- AgSnSiSe₄ (#82): r2SCAN+rVV10 site moments (Sn) 0.08 μB, site moments (Se) 0.06 μB
- CrSnO₂ (#194): r2SCAN+U site moments (Cr) 2.51 μB
- NiPd₁₄Cu (#38): r2SCAN site moments (Ni) 1.26 μB, site moments (Cu) 0.03 μB
- NiUCl₆ (#12): r2SCAN+U+rVV10 site moments (Ni) 1.68 μB, site moments (U) -1.85 μB